Calculated properties

DFT-r2SCAN gives ZnCoTi2 in P4/mmm an E_f of -0.23 eV per atom.

DFT-r2SCAN predicts that InGa5P4Sb2 in Pmm2 has an atomic volume of 23.8 Å³ per atom.

PET-OMat-S (machine-learned potential) predicts that Ta3P4 in Immm has an atomic volume of 15.6 Å³ per atom.

DFT-HSE06 gives W6Nb7O30 in P3 an atomic volume of 13.2 Å³ per atom.

PET-MAD-S 1.6 (machine-learned potential) gives CsRbCu2F6 in I422 (at 6 GPa) an atomic volume of 13.5 Å³ per atom.

DFT-r2SCAN gives Mo4W2Nb in C2/m (external pressure of 4 GPa) a calculated electronic band gap of 0.00 eV.

PET-OMAD-S (machine-learned potential) predicts that CuV7 in I4/mmm has an atomic volume of 12.7 Å³ per atom.

LAK predicts that RuCu2Al3 in P-3m1 has an E_f of -0.43 eV per atom.

PET-OMat-S (machine-learned potential) predicts that MoZr7 in I4/mmm (remark: without LO-TO splitting) has a highest optical phonon frequency at Γ of 183 1/cm.

DFT-PBEsol predicts that MoMg2N3 in C2/c (remark: without LO-TO splitting) has a highest optical phonon frequency at Γ of 785 1/cm.

DFT (LDA) predicts that PbZnSe2 in Pmmn has an incompressibility of 45 GPa.

DFT-r2SCAN gives Al7Ta6 in R-3m (-2% axial strain in the [11-20] direction) a density of states within about 0.4 eV of the Fermi energy of 0.560 states/eV per atom, a strain-induced change in total energy of 5.795 meV/atom and an applied uniaxial stress (σ > 0 for tension) of -5.908 GPa.

HISS predicts that C2H6S2 in P2_12_12_1 ([100]–[010] shear strain: +3%) has an electron effective mass of 1.41 m0.

DFT-PBEsol gives PtLaCd2 in Cmcm a density of states within about 0.2 eV of the Fermi energy of 0.417 states/eV per atom, a GH of 34.13 GPa, a Hill-averaged Young's modulus of 90.60 GPa, a Voigt-Reuss-Hill Poisson ratio ν_VRH of 0.327, a longitudinal acoustic velocity (polycrystalline average) of 3.594 km s⁻¹ and an isotropic aggregate VS of 1.821 km s⁻¹.

TASK predicts that AlSiO3 in P-31m (-2% axial strain in the [1-100] direction) has a harmonic average of the effective mass of holes over crystal directions of 0.886 m0.

PET-MAD-S 1.6+D3(BJ) (machine-learned potential) gives C5H5Br3GaN in P2_1/c an incompressibility of 9 GPa.

PET-OMAD-S (machine-learned potential) predicts that ordered LaPd2Ga0.5Al1.5 in P-4m2 (-2.4% axial strain in the [001] direction) has a strain-induced change in total energy of 0.217 meV/atom and an applied uniaxial stress (σ > 0 for tension) of -0.312 GPa.

AM05 gives ordered CaYO2I0.5Br0.5 in P4mm a calculated Eg^dir of 2.920 eV.

mBEEF predicts that AlAgMo2O8 in P-3m1 has a calculated electronic band gap of 3.61 eV.

HSEsol gives In2Mn3Si in Cmmm a calculated electronic band gap of 0.00 eV.

non-SCC DFTB (tight binding) gives coesite (SiO2) in C2/c (+1% biaxial strain in the (100) plane) a strain-induced change in total energy of 1.306 meV/atom and a mean in-plane stress (negative in compression) of 1.971 GPa.

DFT-PBEsol predicts that Ni4Pd3Co2 in C2/m has an atomic volume of 11.9 Å³ per atom.

MACE-MPA-0+D3(BJ) (machine-learned potential) gives HfO3 in Cmcm an atomic volume of 12.6 Å³ per atom.

DFT-PBEsol gives ZnNi2Co in P4/mmm an elastic modulus C12 of 176.6 GPa, an elastic modulus C13 of 170.2 GPa, an elastic modulus C33 of 254.7 GPa, an elastic modulus C44 of 106.5 GPa, a largest local spin magnetic moment μ_spin of 1.500 Bohr magnetons and an orbital moment of the most magnetic element of 0.112 Bohr magnetons.

optB86b-vdW gives In3Te4 in R-3m (+3% axial strain in the [0001] direction) a density of states within about 0.2 eV of the Fermi energy of 0.206 states/eV per atom.

DFT-PBEsol gives ordered Ba0.5Sr1.5CeO3 in C2 a ρ of 6.419 g cm⁻³, an average nearest-neighbor distance of 2.453 Å, a lattice constant a of 6.261 Å, a cell length b of 10.88 Å, a unit cell dimension c of 6.258 Å and a ∠(a, c) of the conventional cell of 109.6 deg.

DFT-PBEsol predicts that Al5Ni2IrCo2 in Amm2 has an atomic volume of 12.0 Å³ per atom.

DFT-PBEsol predicts that AgRbC2N2 in R-3m (remark: without LO-TO splitting) has a highest optical phonon frequency at Γ of 2188 1/cm.

DFT-r2SCAN predicts that BiTi2Sc2Sb in I4mm has a lattice constant a of 4.079 Å, a unit cell dimension c of 15.57 Å, a ρ of 6.620 g cm⁻³ and an average nearest-neighbor distance of 2.915 Å.

DFT-PBEsol predicts that Zn3Sb2 in C2/m (-2.4% biaxial strain in the (010) plane) has a calculated electronic band gap of 0.00 eV.

DFT-PBEsol gives InCuSrS3 in Cmcm an electron effective mass of 0.19 m0.

DFT-PBEsol gives PdCu2Ag in P4/mmm a ΘD (elastic) of 308.7 K.